DFT results

crystal	space group	system	functional	result
FrMnSb	P4/nmm, #129	neutral missing Mn atom (v_Mn), periodic cell with 24 atoms	DFT-PBEsol	computed energy of the lowest unoccupied state relative to the highest occupied state 0.000 eV
AgCNO	P21/m, #11	Ge dopant on an O site (Ge_O), sublattice concentration 1/8	RS-DDH	computed energy of the lowest unoccupied state relative to the highest occupied state 2.055 eV; net spin magnetic moment per cell 2 μ_B
wurtzite-stannite CdCu2S4Sn	-	-	hybrid DFT (HSE06)	computed energy of the lowest unoccupied state relative to the highest occupied state 1.277 eV
Au2BaP4	Fddd, #70	Pb dopant on a P site (Pb_P), sublattice concentration 1/16	hybrid DFT (HSE06)	computed energy of the lowest unoccupied state relative to the highest occupied state 0.000 eV